DFT results

Calculations on VNbO4 in Cmmm with revPBE yield an electronic density of states near the Fermi level (within about 0.2 eV) of 0.579 states/eV per atom, a spin polarisation near the Fermi level of 88.75 % and a largest local magnetic moment (spin contribution) of 1.671 μB. With GGA-PBE, we obtain for BaHf3O6 in P4/mmm (constrained to the BaTi3O6 lattice) an electronic density of states near the Fermi level (within about 0.2 eV) of 0.462 states/eV per atom. With GGA-PBE, we obtain for TiCoSi in P-62m (+1.5% uniaxial deformation along [0001]) an electronic density of states near the Fermi level (within about 0.2 eV) of 0.677 states/eV per atom. With r²SCAN, we obtain for NaSn3 in Pm-3m (-2.4% uniaxial deformation along [001]) an electronic density of states near the Fermi level (within about 0.2 eV) of 0.426 states/eV per atom and a uniaxial stress σ (positive in tension) of -0.749 GPa. Calculations on TaTi2VSi4 in Pmmm (ε_biax = -1.2% in the (001) plane) with GGA-PBEsol yield an electronic density of states near the Fermi level (within about 0.2 eV) of 0.556 states/eV per atom. With GGA-PBEsol, we obtain for La2MnSiO6 in P4/mmm an electronic density of states near the Fermi level (within about 0.2 eV) of 0.209 states/eV per atom, a spin polarisation near the Fermi level of -68.04 % and a largest local magnetic moment (spin contribution) of 3.020 μB. With LDA, we obtain for Ni2In-type Mg2Sn in P63/mmc (remark: doubtful) an electronic density of states near the Fermi level (within about 0.2 eV) of 0.358 states/eV per atom. Calculations on ordered PdGe0.5Si0.5 in P21/m with GGA-PBE yield an electronic density of states near the Fermi level (within about 0.2 eV) of 0.306 states/eV per atom. With GGA-PBEsol, we obtain for rock-salt NbC an electronic density of states near the Fermi level (within about 0.2 eV) of 0.361 states/eV per atom, a mean magnitude of the group velocity on the Fermi surface of 8.204 10⁵ m/s, a Voigt–Reuss–Hill shear modulus of 213.7 GPa, a VRH Young's modulus of 524.9 GPa, an elastic stiffness coefficient c11 of 718.8 GPa and an elastic stiffness coefficient c12 of 123.3 GPa. As measured, NbC (Fm-3m) has a shear modulus of 200 GPa (cubic, 293 K), a Young's modulus of 580 GPa, a C11 of 620 GPa (rock salt, single crystal) and a C12 of 200 GPa (rock salt, single crystal). Calculations on ordered Zr0.5Ti0.5Si in Pmmn with GGA-PBE yield an electronic density of states near the Fermi level (within about 0.2 eV) of 0.435 states/eV per atom. With rev-vdW-DF2, we obtain for InSn in Cmme (at 0.5 GPa) an electronic density of states near the Fermi level (within about 0.2 eV) of 0.483 states/eV per atom and a mean magnitude of the group velocity on the Fermi surface of 10.27 10⁵ m/s. With LDA, we obtain for TaRu3 in Pm-3m an electronic density of states near the Fermi level (within about 0.2 eV) of 1.059 states/eV per atom and a mean magnitude of the group velocity on the Fermi surface of 5.070 10⁵ m/s.